| compound | method | remark | ε_∞ | ε(0) |
|---|---|---|---|---|
| amorphous Si50N34H16 at 2.310 g/cm³ | r2SCAN+rVV10 | a learned potential made the glass | 6.67 | 9.70 |
| melt-quenched amorphous Al₂O₃-P₂O₅ (molar ratio 71:29) | r2SCAN+rVV10 | a learned potential made the glass | 2.55 | 6.41 |
| melt-quenched amorphous Si₀.₈₂Zr₀.₁₈O₀.₄₉N | r2SCAN+rVV10 | a learned potential made the glass | 4.14 | 10.2 |
| melt-quenched amorphous C₀.₅H₀.₅ (density 1.738 g/cm³) | r2SCAN+rVV10 | a learned potential made the glass | 4.16 | 4.35 |
| amorphous Si51Ti25La18Zr6 oxide | r2SCAN+rVV10 | a learned potential made the glass | 3.26 | 11.7 |
| melt-quenched amorphous In₂O₃-GeO₂-SnO₂-SiO₂ (molar ratio 39.9:30.8:18.2:11.2) | r2SCAN+rVV10 | a learned potential made the glass | 3.91 | 12.6 |
| melt-quenched amorphous Se₄₇S₂₄Ge₂₃Sb₆ | r2SCAN+rVV10 | a learned potential made the glass | 5.75 | 8.07 |
| melt-quenched amorphous Y₂O₃-SiO₂-B₂O₃-Al₂O₃ (molar ratio 26.9:46.2:20.8:6.2) | r2SCAN+rVV10 | a learned potential made the glass | 2.99 | 10.4 |
| melt-quenched amorphous ZrO₂-La₂O₃-SiO₂-Y₂O₃ (molar ratio 49.1:13.8:25.2:11.9) | r2SCAN+rVV10 | a learned potential made the glass | 3.96 | 19.5 |
| melt-quenched amorphous La₂O₃-SiO₂ (molar ratio 68.1:31.9) | r2SCAN+rVV10 | a learned potential made the glass | 3.97 | 24.0 |
| amorphous In51Ga32Al17 oxide | r2SCAN+rVV10 | a learned potential made the glass | 3.87 | 14.2 |
| amorphous Zr80Mg12Sr8 oxynitride with 6% N | r2SCAN+rVV10 | a learned potential made the glass | 4.63 | 23.2 |